When Ca8RhPd2 (#8) is calculated with r2SCAN meta-GGA, the bare plasma frequency ω_pl is 2.44 eV, the rms band velocity at the Fermi level is 3.53 ×10⁵ m/s, the ρλ is 31.2 ×10⁻¹⁶ Ω m², the minimum unscreened plasma frequency is 2.17 eV, the max. plasma freq. is 2.71 eV and the resistivity × MFP along the best axis is 24.9 ×10⁻¹⁶ Ω m².